First-principles data

- 4H-SiC in P63mc, Mg on Si's site next to Sc on Si's site, 4H polytype, charge +1, spin 2, on the hexagonal site of Si and the quasi-cubic site of Si, about Cs symmetry, nucleus: C with 3 Si at 1.85 to 1.87 Å and 1 Mg at 2.12 Å, 5.84 Å from the atom with the most spin, mean of 2 alike: HSE (remark: the ground state is unsure) principal ¹³C hyperfine value (smallest in size) -0.99 MHz, principal ¹³C hyperfine value (middle in size) -1.66 MHz, principal ¹³C hyperfine value (largest in size) 33.0 MHz, core-polarization part of the isotropic ¹³C hyperfine coupling -13.8 MHz
- C in Fd-3m, Mg on C's site next to O on C's site, charge -1, spin 1/2, about Cs symmetry, nucleus: C with 4 C at 1.53 to 1.55 Å, 2.32 Å from the atom with the most spin, mean of 2 alike: HSE principal ¹³C hyperfine value (smallest in size) 39.0 MHz, principal ¹³C hyperfine value (middle in size) 39.3 MHz, principal ¹³C hyperfine value (largest in size) 53.9 MHz, core-polarization part of the isotropic ¹³C hyperfine coupling -4.11 MHz